Simulation summary

Compound & System & Functional & Remark & Result \\
\hline
adsorbate-free Mo (110) facet & surface Mo atom (bonded to H and 10 Mo; 0.1 Å above the adsorbate-free surface's top heavy atom) beside intact adsorbed (3-aminopropyl)triethoxysilane, coverage 0.65 per nm² & PBEsol ΔSCF on r2SCAN+rVV10 geometries & its lab check passed, but had no case like this & Mo 3d5/2 binding energy (referenced to the Fermi level, calibrated to one measured line) 227.68 eV; E$_{B}$(Mo 3d5/2) − E$_{B}$(substrate Mo 3d5/2) -0.22 eV \\
Mo(110)/a-Al$_{2}$O$_{3}$/Mo(110) MIM structure with 6.2 added oxygen atoms per nm² & Mo atom (bonded to 2 O at 2.15 to 2.25 Å and 7 Mo at 2.54 to 3.12 Å; 3.0 Å from the defect's centre; in the electrode's outer plane) at La on Mo's site (0.6 Å outside the electrode's outer plane) in a stack & r2SCAN ΔSCF & atoms' shifts narrowly missed their lab check; one small model of the interface; the stack has a lower, rebuilt form & Mo 3d5/2 BE (vs. E$_{F}$, calibrated to one measured line) 227.93 eV; Mo 3d CLS vs. the average BE in the defect-free electrode interior -0.14 eV \\
clean p(2×2)-reconstructed Si$_{0.5}$Ge$_{0.5}$(100) surface with asymmetric dimers & Mo atom (in C5MoO5; bonded to 5 C, and to Si and Ge of the surface) of reacted Mo(CO)6 (split into C5MoO5 (on Ge and Si) and CO (on Si)), coverage 0.82 per nm² & r2SCAN ΔSCF on r2SCAN+rVV10 geometries & its lab check passed, but had no case like this; one random arrangement of the alloy; its calibration, in a metal, may not carry over; other products may be lower; less sure for a transition metal in a compound & Mo 3d5/2 core ionization energy (relative to the vacuum level of the surface with no adsorbate, calibrated using one experimental peak) 233.23 eV \\
θ-TaN(0001), with a full layer of NH in the places of the next N & Mo atom (in ClMoO2; bonded to 2 O and Cl, and to N of the surface) of the adsorbed product of the step N-H* + MoO2Cl2 → N-MoO2Cl* + HCl, coverage 1.12 per nm² & PBEsol ΔSCF on r2SCAN+rVV10 geometries & its lab check passed, but had no case like this; an idealized termination; the program warned about the relaxation's electronic state; the slab is probably too thin, so it may be 0.4 eV off; its calibration, in a metal, may not carry over; the product may have lower forms; less sure for a transition metal in a compound & Mo 3d5/2 binding energy (referenced to the Fermi level, calibrated to one measured line) 230.04 eV \\
bare β-Ga$_{2}$O$_{3}$ (010) surface & Mo atom (bonded to 2 O and 2 Cl, and to 2 O of the surface) of intact adsorbed MoO2Cl2, coverage 0.73 per nm² & PBEsol ΔSCF on r2SCAN+rVV10 geometries & its lab check passed, but had no case like this; the surface is metastable, as it has a lower form; its calibration, in a metal, may not carry over; at best metastable, as a reacted form is lower; less sure, as electrons probably drifted into a level that the hole pulls down; functionals disagree widely; less sure for a transition metal in a compound & Mo 3d5/2 core ionization energy (relative to the vacuum level of the surface with no adsorbate, calibrated using one experimental peak) 237.77 eV \\